At the DFT (r2SCAN) level, Ca₂IrCu₃Ge₄ (space group P4̄m2, no. 115) shows a field gradient Vzz (Ir) of -7.70 ×10²¹ V/m² and a field gradient's asymmetry (Ir) of 0.00.
According to DFT (r2SCAN), Ga3VO7 (space group R3m) has a rms displacement along one axis at 0 K (Ga) of 0.037 Å, a rms displacement along one axis at 0 K (V) of 0.037 Å and a rms displacement along one axis at 0 K (O) of 0.061 Å.
At the DFT (r2SCAN) level, the Mössbauer signal from 193Ir nuclei in TaIrCu (space group Imm2, no. 44) shows a quadrupole splitting (Ir) of 2.12 mm/s, a field gradient Vzz (Ir) of 12.8 ×10²¹ V/m² and a field gradient's asymmetry (Ir) of 0.67.
According to r2SCAN+rVV10, Cs₂BaHgBr₆ (space group P2₁/c, no. 14) has a field gradient Vzz (Hg) of -2.33 ×10²¹ V/m², a field gradient's asymmetry (Hg) of 0.62, a quadrupole coupling size (Hg) of 21.8 MHz and a highest NQR line (Hg) of 11.6 MHz.
According to DFT (r2SCAN), the Mössbauer signal from 193Ir nuclei in La₂Mg₄IrAu (space group Amm2, no. 38) has a quadrupole splitting (Ir) of 5.20 mm/s, a field gradient Vzz (Ir) of 30.7 ×10²¹ V/m² and a field gradient's asymmetry (Ir) of 0.78.
According to r2SCAN+SOC, BaP8 (space group P-1) (remark: The undoped crystal's own electrons and holes change the coefficient by 10 μV/K or more up to 10¹⁸ per cm³ at 900 K, and the second set's often at heavier doping and lower temperature too. Those values hang on the gap, and on giving electrons and holes the same relaxation time. r2SCAN usually makes a gap too narrow. HSE06 gives these bands a gap of 1.44 eV) has a undoped Seebeck coefficient (best conducting, 900 K) of 106 μV/K and a undoped Seebeck coefficient (second, 900 K) of -62 μV/K.
At the DFT (r2SCAN) level, ErIrGa (space group Pnma, no. 62) shows a field gradient Vzz (Ir) of 26.3 ×10²¹ V/m², a field gradient's asymmetry (Ir) of 0.17, a quadrupole coupling size (Ir) of 520 MHz and a highest NQR line (Ir) of 261 MHz.
At the r2SCAN+SOC level, MnRh₆Ir (space group P4/mmm, no. 123) shows an orbital moments (spins along a, Mn) of 0.025 μB and an orbital moments (spins along b, Mn) of 0.028 μB.
At the r2SCAN+SOC level, MnFeSn4 (space group I4/mcm) shows a magnetic anisotropy constant of 0.45 MJ/m³ and a magnetic anisotropy energy of 0.17 meV per magnetic atom.
At the r2SCAN with HSE06 band edges level, a Pm atom occupying a Ca lattice site in double perovskite Sr₂CaWO₆ (space group P2₁/c, no. 14) (defect formation energy minimized over growth conditions) (remark: further charges may be stable) shows a formation energy with Fermi level at valence band top (charge 0) of 0.55 eV.
According to r2SCAN+rVV10 shifted to the HSE06 gap, TlTcH₂Br₈ (space group C2/m, no. 12) has a direct absorption at 589 nm of 5.4 per μm.
At the r2SCAN with HSE06 band edges level, a native F interstitial in KSc₂F₇ (space group Cmmm, no. 65) shows a transition level above valence band (+1/0) of 0.75 eV.
At the r2SCAN with HSE06 band edges level, a Pr antisite on the Ga site in cuspidine-type Pr₄Ga₂O₉ (crystallographic site 4e at (0.15, 0.19, 0.62), synthesis conditions most favoring the defect) (remark: further charges may be stable) shows a formation energy with Fermi level at valence band top (charge 0) of 2.00 eV.
According to r2SCAN with HSE06 band edges, a F atom occupying an O lattice site in LuNbO₄ (lutetium niobate) (space group P2/c, no. 13) (at (0.25, 0.07, 0.59), Wyckoff 4g, synthesis conditions most conducive to this defect) (remark: further charges may be stable) has a formation energy with Fermi level in mid gap of -0.76 eV.
At the DFT (r2SCAN) level, LaGaIrO₆ (space group P3̄1c, no. 163) shows a net moment of 0.00 μB/atom.
At the DFT (r2SCAN) level, Sn₃(PO₄)₂ (tin(II) phosphate) (space group P2₁/c, no. 14) shows a hole Frohlich coupling of 3.97, a hole polaron binding of 198 meV and a hole polaron mass of 4.3 m_e.